Calculated properties

Na₃Nb₂Se₆ (space group P-31m, no. 162)
functional: r2SCAN+rVV10
calculated density: 4.40 g/cc
decomposition energy (negative if stable): 93 meV per atom
atomization energy per atom: 4.04 eV/atom
density of states at the Fermi level: 0.54 per eV per atom

Ba₃HfO₅ (space group P4/nmm, no. 129)
functional: r²SCAN
calculated density: 5.84 g/cc
decomposition energy (negative if stable): 136 meV per atom
atomization energy per atom: 6.10 eV/atom

Al2HfN3 (space group R-3m)
functional: r²SCAN
calculated density: 6.41 g/cc
decomposition energy (negative if stable): 617 meV per atom
atomization energy per atom: 5.76 eV/atom
density of states at the Fermi level: 0.18 per eV per atom

Al₂CO (aluminum monoxycarbide) (space group R-3m, no. 166)
functional: r²SCAN
calculated density: 3.44 g/cc
decomposition energy (negative if stable): 85 meV per atom
atomization energy per atom: 5.83 eV/atom
measured: Al2CO (wurtzite, P63mc): density 3.09 g/cm³ (X-ray density)

ScAlCO (space group P63mc)
functional: r²SCAN
calculated density: 3.58 g/cc
decomposition energy (negative if stable): -36 meV per atom
atomization energy per atom: 6.45 eV/atom

ordered Sn₀.₅Si₀.₅P (space group P2₁2₁2₁, no. 19)
functional: r2SCAN+rVV10
calculated density: 4.13 g/cc
decomposition energy (negative if stable): 126 meV per atom
atomization energy per atom: 3.85 eV/atom
density of states at the Fermi level: 0.08 per eV per atom

Zn₃Sb₂P₄ (space group P2₁/c, no. 14)
functional: r2SCAN+rVV10
calculated density: 4.55 g/cc
decomposition energy (negative if stable): 29 meV per atom
atomization energy per atom: 2.96 eV/atom

Co₃RhBi₄ (space group P-3m1, no. 164)
functional: r²SCAN
calculated density: 11.35 g/cc
decomposition energy (negative if stable): 241 meV per atom
atomization energy per atom: 3.44 eV/atom
density of states at the Fermi level: 0.56 per eV per atom